Simulation summary

* WCu₄ (R3̄m): EAM (force field) second-order elastic constant C11 143.9 GPa, second-order elastic constant C12 83.08 GPa, second-order elastic constant C13 63.16 GPa, second-order elastic constant C33 193.9 GPa, second-order elastic constant C44 26.05 GPa
* BeCaSSe (P3m1): MACE-MPA-0 (machine-learned potential) second-order elastic constant C11 48.69 GPa, second-order elastic constant C12 30.54 GPa, second-order elastic constant C13 29.16 GPa, second-order elastic constant C33 122.1 GPa, second-order elastic constant C44 -4.60 GPa
* K2NaAg3Sb2 (R-3m): PET-OMat-S+D3(BJ) (machine-learned potential) second-order elastic constant C11 39.75 GPa, second-order elastic constant C12 14.76 GPa, second-order elastic constant C13 15.33 GPa, second-order elastic constant C33 44.69 GPa, second-order elastic constant C44 0.96 GPa
* FeRh₄Ge₃ (P4/mmm): PET-OMat-S (machine-learned potential) (remark: doubtful: the cell is unstable against strain in DFT) second-order elastic constant C11 149.1 GPa, second-order elastic constant C12 226.8 GPa, second-order elastic constant C13 127.8 GPa, second-order elastic constant C33 268.9 GPa, second-order elastic constant C44 23.06 GPa
* Ag4RhCu (I422): r2SCAN (remark: doubtful: the cell is unstable against strain in DFT) second-order elastic constant C11 119.2 GPa, second-order elastic constant C12 133.5 GPa, second-order elastic constant C13 86.66 GPa, second-order elastic constant C33 172.8 GPa, second-order elastic constant C44 12.92 GPa
* ScNbO₄ (I4₁/a): PBEsol (remark: doubtful: the cell is unstable against strain in DFT) second-order elastic constant C11 339.1 GPa, second-order elastic constant C12 138.4 GPa, second-order elastic constant C13 70.08 GPa, second-order elastic constant C33 245.7 GPa, second-order elastic constant C44 16.33 GPa
* TiNbIn (I4mm): HSE06 (remark: doubtful: the cell is unstable against strain in DFT) second-order elastic constant C11 125.5 GPa, second-order elastic constant C12 186.9 GPa, second-order elastic constant C13 96.99 GPa, second-order elastic constant C33 186.9 GPa, second-order elastic constant C44 96.82 GPa
* Pt₃Se₂ (R32): MACE-MPA-0 (machine-learned potential) second-order elastic constant C11 133.9 GPa, second-order elastic constant C12 88.68 GPa, second-order elastic constant C13 70.01 GPa, second-order elastic constant C33 164.2 GPa, second-order elastic constant C44 -5.72 GPa
* TiPd5Si4 (P4/mmm): MACE-MPA-0 (machine-learned potential) second-order elastic constant C11 143.0 GPa, second-order elastic constant C12 158.5 GPa, second-order elastic constant C13 155.3 GPa, second-order elastic constant C33 183.5 GPa, second-order elastic constant C44 28.78 GPa
* Heusler HfPd₂Sn (Fm3̄m): PET-OMat-S (machine-learned potential) second-order elastic constant C11 141.2 GPa, second-order elastic constant C12 143.8 GPa, second-order elastic constant C44 64.97 GPa
* In₆Al₂O (Fm3̄m): SevenNet-0 (machine-learned potential) second-order elastic constant C11 34.75 GPa, second-order elastic constant C12 30.53 GPa, second-order elastic constant C44 -4.31 GPa
* IrWO₅ (I4mm): PBEsol (remark: doubtful: the cell is unstable against strain in DFT) second-order elastic constant C11 315.8 GPa, second-order elastic constant C12 192.5 GPa, second-order elastic constant C13 55.33 GPa, second-order elastic constant C33 86.12 GPa, second-order elastic constant C44 6.44 GPa
* KLi₂F₃ (I4/mmm): PET-MAD-S 1.6 (machine-learned potential) (remark: doubtful: the cell is unstable against strain in DFT) second-order elastic constant C11 66.93 GPa, second-order elastic constant C12 98.13 GPa, second-order elastic constant C13 12.11 GPa, second-order elastic constant C33 95.52 GPa, second-order elastic constant C44 19.57 GPa
* CaZnO₂ (R3̄m): SevenNet-l3i5 (machine-learned potential) second-order elastic constant C11 85.96 GPa, second-order elastic constant C12 30.15 GPa, second-order elastic constant C13 48.17 GPa, second-order elastic constant C33 249.2 GPa, second-order elastic constant C44 -1.78 GPa
* TiAuZnIn (F4̄3m): PET-OMAD-S (machine-learned potential) second-order elastic constant C11 102.1 GPa, second-order elastic constant C12 122.4 GPa, second-order elastic constant C44 45.98 GPa
* AlPdNiIn (F-43m): SevenNet-l3i5 (machine-learned potential) second-order elastic constant C11 133.3 GPa, second-order elastic constant C12 140.2 GPa, second-order elastic constant C44 -1.71 GPa
* ScZrIr₂ (Fm3̄m): PBEsol (remark: doubtful: the cell is unstable against strain in DFT) second-order elastic constant C11 150.8 GPa, second-order elastic constant C12 216.0 GPa, second-order elastic constant C44 77.41 GPa
* MnIrPtAl (F4̄3m): PBEsol (remark: doubtful: the cell is unstable against strain in DFT) second-order elastic constant C11 136.1 GPa, second-order elastic constant C12 269.3 GPa, second-order elastic constant C44 126.0 GPa
* FrPb2F5 (I4/mmm): PET-MAD-S 1.6 (machine-learned potential) second-order elastic constant C11 90.19 GPa, second-order elastic constant C12 47.05 GPa, second-order elastic constant C13 9.57 GPa, second-order elastic constant C33 53.31 GPa, second-order elastic constant C44 -3.85 GPa
* MgGa2SnO6 (P-3m1): PET-OMat-S+D3(BJ) (machine-learned potential) second-order elastic constant C11 29.06 GPa, second-order elastic constant C12 325.7 GPa, second-order elastic constant C13 40.28 GPa, second-order elastic constant C33 50.21 GPa, second-order elastic constant C44 -523.7 GPa
* NaRb₂TlBr₆ (R3̄): PBEsol (remark: doubtful: the cell is unstable against strain in DFT) second-order elastic constant C11 24.06 GPa, second-order elastic constant C12 16.25 GPa, second-order elastic constant C13 11.06 GPa, second-order elastic constant C33 19.30 GPa, second-order elastic constant C44 -6.31 GPa
* In₆LuScO₂ (Fm3̄m): MACE-MPA-0 (machine-learned potential) second-order elastic constant C11 1264 GPa, second-order elastic constant C12 485.6 GPa, second-order elastic constant C44 -235.2 GPa
* SbGa2Al2N5 (R3m): SevenNet-l3i5 (machine-learned potential) second-order elastic constant C11 281.3 GPa, second-order elastic constant C12 150.7 GPa, second-order elastic constant C13 67.65 GPa, second-order elastic constant C33 324.3 GPa, second-order elastic constant C44 -47.71 GPa
* Ir₂CuTa (Fm3̄m): PET-OMat-S (machine-learned potential) second-order elastic constant C11 243.4 GPa, second-order elastic constant C12 255.7 GPa, second-order elastic constant C44 144.7 GPa